First-principles data

formula  system  theory  remark  isotropic hyperfine coupling constant of ⁶⁷Zn [MHz]  ⁶⁷Zn anisotropic hyperfine constant b (A∥ = a + 2b) [MHz]
zincite (ZnO)  O-site N neighboring Zn-site Ag (NO–AgZn), charge +2, spin 1, about Cs symmetry, nucleus: Zn with 3 O at 1.91 to 1.93 Å and 1 N at 2.05 Å, 2.05 Å from the atom with the most spin  hybrid DFT (HSE06)  rough, as it's sensitive to the k-mesh; the isotropic part lacks core polarization  7.47  3.49